We ran PBEsol on HSE06 geometries on Au replacing Zr in monoclinic ZrO2 in P2_1/c, monoclinic (charge 0, spin 1/2, about C1 symmetry, nucleus: Zr with 7 O at 2.08 to 2.18 Å, 2.08 Å from the atom with the most spin) (remark: this charge is never the stable one; the isotropic part is numerically unsure by about 3 MHz; the isotropic part lacks core polarization) and found that its ⁹¹Zr Fermi contact term A_iso is 11.1 MHz.